Simulation summary

| Formula | Symmetry | Case | Functional | Result |
|---|---|---|---|---|
| TiVGe | I4/mmm | +1% uniaxial strain along [100] | HSE06 hybrid DFT | volume 14.8 Å^3/atom |
| TiW6 | R-3m | - | HSE12s | lowest zone-centre optic mode frequency (negative when imaginary) 141.7 1/cm |
| MnPbO3 | R-3, rhombohedral | - | GGA-PBEsol | net magnetization 0.00 Bohr magnetons per atom |
| YTiO | P4/nmm | - | HSE06 hybrid DFT | lowest zone-centre optic mode frequency (negative when imaginary) 109.7 1/cm |
| Ge3Si2C | I-4m2, tetragonal | +1% biaxial strain in the (001) plane, other dimensions held | GGA-PBEsol | density of states N(E) averaged over approximately E_F ± 0.2 eV 0.055 states/eV per atom; strain energy per atom 2.412 meV/atom; average in-plane stress (tensile positive) 2.167 GPa |
| Sn2HfSiO8 | Cmmm | on the lattice of Sn2GeSiO8 | DFT-LDA | calculated energy gap 2.98 eV |
| Ti2RhAl3 | P3m1, trigonal | - | HSE06 hybrid DFT | volume 15.9 Å^3/atom |
| Sr2PtAl | R3m, rhombohedral | +2% uniaxial strain along [11-20] | HISS | volume 34.6 Å^3/atom |